First-principles data

According to PBE+D3(BJ), Ga2SeS [P-6m2] ((0001) in-plane biaxial strain of -0.5%) has a lattice constant a of 3.663 Å, a lattice constant c of 15.66 Å, a density of 4.571 g/cm³, a mean distance to the nearest neighbour of 2.402 Å, a shortest distance from S to its first shell of neighbours of 2.363 Å and a longest distance from S to its first shell of neighbours of 2.363 Å.
According to GGA-PBE, CoRuNi2Si4 [Pm] has a density of states within about 0.2 eV of the Fermi level of 0.396 states/eV per atom, a spin polarisation near the Fermi level of -30.22 % and a largest spin moment on one atom of 0.284 μB.
According to PBE+U, LaCr2BO6 [R32] (remark: not the ground state; doubtful) has a mean electron effective mass of 2.61 electron masses.
According to GGA-PBEsol, Nb3SnS8 [P-4m2] has a calculated band gap of 0.00 eV.
According to PBE+SOC, K2SrSnCl6 [P4/mmm] has a hole mass (harmonic mean over directions) of 0.213 m_e.
At the GGA-PBE level, Si7C4Ge3 [R3m] ((0001) in-plane biaxial strain of -1.5%) shows a density of states within about 0.4 eV of the Fermi level of 0.248 states/eV per atom, an energy relative to the unstrained cell of 4.251 meV/atom and a mean in-plane stress, positive in tension of -2.808 GPa.
At the PET-OMat-S (machine-learned potential) level, Ni4AgCuSn2 [R-3m] shows an elastic constant C44 of 25.01 GPa.
At the GGA-PBE level, Cu2GaAlO4 [C2/m] ((001) in-plane biaxial strain of -1%) shows a longest distance from Ga to its first shell of neighbours of 2.020 Å.
According to HSEsol, GaTaAs2I2 [Pm] (1 GPa) has a calculated smallest direct gap of 0.871 eV.
At the HSEsol level, SnHf2SiO8 [Cmm2] shows a calculated smallest direct gap of 4.612 eV.
According to PBE+D3(BJ), Al3B3N4As2 [Amm2] has a calculated band gap of 0.36 eV.
At the GW (G0W0@PBE) level, Cs2Na2PBr [P4mm] shows a calculated band gap of 0.85 eV.
At the DFT-LDA level, Ag2Cu3AuSn2 [Pm] (-1% biaxial strain in the (001) plane) shows a density of states within about 0.2 eV of the Fermi level of 0.264 states/eV per atom, an energy relative to the unstrained cell of 1.284 meV/atom and a mean in-plane stress, positive in tension of -1.226 GPa.
According to r2SCAN meta-GGA, Re3B [Cmcm] has a longest distance from Re to its first shell of neighbours of 2.245 Å.
At the MACE-MPA-0 (machine-learned potential) level, Cr6ZnGeC2 [P4/mmm] shows a shear modulus (Hill average) of 70.85 GPa, a Young's modulus (Hill average) of 187.9 GPa, an elastic constant C11 of 337.1 GPa, an elastic constant C12 of 101.5 GPa, an elastic constant C13 of 101.7 GPa and an elastic constant C33 of 337.2 GPa.
According to GGA-PBE, LaFe2B2 [Fddd] has a lattice constant a of 5.972 Å, a lattice constant b of 8.809 Å and a lattice constant c of 9.967 Å.